Computed values

crystal & symmetry & method & cell volume per atom [Å^3/atom] \\
\hline
ScPtZn & Cmcm & DFT-r2SCAN & 17.1 \\
Hg3AlOF7 & P3m1 & r²SCAN+D4 & 15.1 \\
Sr2NH & R-3m, no. 166 & DFT-r2SCAN & 19.8 \\
Pb2TiSnO6 (lead titanium tin oxide) & I4mm, no. 107 & DFT-r2SCAN & 13.0 \\